Calculated properties

When NiSi2 (Fm-3m) is measured, the formation enthalpy is -94.5 kJ/mol (298 K). Within DFT (PBEsol), nickel disilicide (NiSi₂) (I4/mmm) is found to have a formation energy of -0.1 eV/atom. AlBAs₂ (Amm2) was studied in DFT-LDA (remark: doubtful: it includes the strain energy of another functional's geometry), where its formation energy equals 0.4 eV/atom. Sn3SSe5 (P3m1) was studied in r2SCAN+rVV10 (remark: doubtful: it includes the strain energy of another functional's geometry), where its formation energy equals -0.5 eV/atom. Within optB88-vdW, TiSSe (P6̄m2) is found to have a formation energy of -1.2 eV/atom. NiGe (Pmmn) was studied in DFT (PBE), where its formation energy equals -0.2 eV/atom. Within DFT (PBE), CsReS₄ (I4₁/amd) is found to have a formation energy of -0.6 eV/atom. Within DFT (PBE), TiNi2Au (Fm-3m) is found to have a formation energy of -0.3 eV/atom. Ag₅NiSn₂ (Pm) was studied in SevenNet-0 (machine-learned potential), where its formation energy equals 0.0 eV/atom. Within SevenNet-0 (machine-learned potential), Hg₃SeTe₂ (I4̄m2) is found to have a formation energy of -0.2 eV/atom. MnWC2 (Amm2) was studied in DFT (PBE) (remark: doubtful: it includes the strain energy of another functional's geometry), where its formation energy equals 0.6 eV/atom. WV₃Si₂Ge₂ (Pm) was studied in vdW-DF-cx (remark: doubtful: it includes the strain energy of another functional's geometry), where its formation energy equals -0.2 eV/atom. Within DFT (PBE), SnGe₂Se₂Te (Immm) is found to have a formation energy of -0.2 eV/atom. Within WC, LaAg2 (P6/mmm) is found to have a formation energy of -0.3 eV/atom. Within DFT (PBE), Cd₂CrO₄ (I4/mmm) is found to have a formation energy of -1.2 eV/atom. titanium aluminium carbide 312 (Ti₃AlC₂) (P6₃/mmc) was studied in PET-MAD-S 1.6 (machine-learned potential), where its formation energy equals -0.9 eV/atom. SrCaTi2O6 (Imm2) was studied in SevenNet-l3i5 (machine-learned potential), where its formation energy equals -3.1 eV/atom. Within DFT (PBEsol), Zn₂Ge (Fd3̄m) is found to have a formation energy of 0.2 eV/atom. Within DFT (PBE), ScAlN₂ (I4₁/amd) is found to have a formation energy of -1.5 eV/atom. Within DFT (r2SCAN), boron monoarsenide (BAs) (P6₃/mmc) is found to have a formation energy of 1.0 eV/atom. Li₆NI₃ (I4/m) was studied in PBEsol+D3(BJ), where its formation energy equals -1.2 eV/atom. Within WC, CSiO₄ (F222) (remark: doubtful: it includes the strain energy of another functional's geometry) is found to have a formation energy of -1.7 eV/atom. Within PBE+D3(BJ), In₄TeSe₂S (P3m1) is found to have a formation energy of -0.4 eV/atom. TaGeC2 (P3m1) (P3m1 order with 38% unlike pairs) was studied in DFT (PBE) (remark: doubtful: it includes the strain energy of another functional's geometry), where its formation energy equals 0.3 eV/atom. Within DFT (PBE), La₂Co₃MnSi₄ (P4̄m2) is found to have a formation energy of -0.7 eV/atom.